Formula  Theory  Result
cubic RbF (100)/tetragonal Cu2ZnGeSe4 (001) interface  r2SCAN+rVV10 with HSE06 band edges  barrier height for holes going from RbF to Cu2ZnGeSe4 -4.17 eV; barrier height for electrons going from Cu2ZnGeSe4 to RbF 2.78 eV
P21/c TaON(11-1) on P21/c ZrO2(11-1)  r2SCAN+rVV10 with HSE06 band edges  barrier height for holes going from TaON to ZrO2 1.16 eV; barrier height for electrons going from ZrO2 to TaON -0.968 eV
Fm-3m KI(110) on P63/mmc SrCuAs(10-12), fit 2  r2SCAN+rVV10 with HSE06 band edges  barrier height for holes going from KI to SrCuAs -3.73 eV; barrier height for electrons going from SrCuAs to KI 0.456 eV
zircon-type ZrSiO4 (100)/trigonal Te (10-10) interface  r2SCAN+rVV10 with HSE06 band edges  barrier height for holes going from ZrSiO4 to Te -3.50 eV; barrier height for electrons going from Te to ZrSiO4 2.58 eV
tetragonal LaOBr (001)/hexagonal CuI (10-10) interface  r2SCAN+rVV10 with HSE06 band edges  barrier height for holes going from LaOBr to CuI -1.82 eV; barrier height for electrons going from CuI to LaOBr 0.607 eV
rhombohedral Al2O3 (0001)/trigonal TiS2 (0001) interface  r2SCAN+rVV10 with HSE06 band edges  barrier height for holes going from Al2O3 to TiS2 -0.843 eV; barrier height for electrons going from TiS2 to Al2O3 6.74 eV
cubic NaBr (100)/cubic RuSe2 (100) interface  r2SCAN+rVV10 with HSE06 band edges  barrier height for holes going from NaBr to RuSe2 -1.84 eV; barrier height for electrons going from RuSe2 to NaBr 2.27 eV
orthorhombic LaScO3 (100)/orthorhombic LaRhO3 (001) interface  r2SCAN+rVV10 with HSE06 band edges  barrier height for holes going from LaScO3 to LaRhO3 -1.58 eV; barrier height for electrons going from LaRhO3 to LaScO3 2.11 eV